amorphous indium zinc oxide with an atomic In:Zn ratio of 1:5, O atom (bonded to 1 In and 3 Zn at 2.02 to 2.09 Å), defect-free, quenched sample 5 by LAK on r2SCAN geometries (remark: such values missed their lab check; a learned potential made the glass) -> NQCC C_Q for ¹⁷O -2.79 MHz
free-standing (110) slab of tetragonal (P42/nmc) HfO2 with 6 cation layers, indexed on a 3.6 × 3.6 × 5.2 Å cell, with 1 NH3 taken up on each face per 26 Å² cell by r2SCAN+rVV10 (remark: not checked against measurements; it may have no barrier to the lower form; the bare film was held to its symmetry; sensitive to the arrangement of H; only metastable) -> Δ(E_vac − E_VBM) relative to the bare film (bulk VBM, mean of the two faces) -1.56 eV
polar orthorhombic Pca21 phase of ZrO2 codoped with nitrogen on 1.56% and hydrogen on 1.56% of the anion sites, stress-free, Zr32O62NH cell by r2SCAN+rVV10 (remark: not checked against measurements) -> bulk modulus (Voigt–Reuss–Hill average) 213 GPa, isotropic aggregate shear modulus, (GV + GR)/2 108 GPa
amorphous oxide with a metal composition of In:Ga:Zn = 1:1:2, 13 non-hydroxyl O atoms (those within 4 Å of the defect) at interstitial H (charge +1; as a hydroxyl; nearest metals Zn at 2.4 Å, In at 2.6 Å, In at 2.7 Å, Zn at 2.9 Å and Zn at 3.0 Å) by r2SCAN (remark: not checked against measurements; a learned potential made the glass; without the cell's charged background, about 0.2 eV higher per unit of positive charge) -> site-averaged initial-state O 1s CLBE shift relative to the same sites without the defect 0.14 eV